Calculated properties

[r2SCAN with spin–orbit coupling] YAl3N4 (space group Cm, no. 8), mobile electrons: Seebeck coefficient at 600 K (doping 1e+18 per cm³) = -425 μV/K, Seebeck coefficient at 600 K (doping 1e+19 per cm³) = -233 μV/K, Seebeck coefficient at 600 K (doping 1e+20 per cm³) = -82 μV/K
[HSE06 with spin–orbit coupling] CBTSe (space group Ama2, no. 40), mobile electrons: Seebeck coefficient at 600 K (doping 1e+18 per cm³) = -488 μV/K, Seebeck coefficient at 600 K (doping 1e+19 per cm³) = -303 μV/K, Seebeck coefficient at 600 K (doping 1e+20 per cm³) = -170 μV/K, Seebeck coefficient at 600 K (doping 1e+21 per cm³) = -52 μV/K